Simulation summary

Compound; Symmetry; Method; Result; measured
Ba2HfTiO6; Fm-3m, #225; HSE06; "calculated least direct gap 3.99 eV; calculated band gap with spin-orbit coupling 3.96 eV"; BaHf0.5Ti0.5O3 (alloy, amorphous): optical gap 4.6 eV (film, spectroscopic ellipsometry)
Ac6WO12; R-3, #148; r2SCAN+rVV10; energy of formation -3.48 eV per atom; -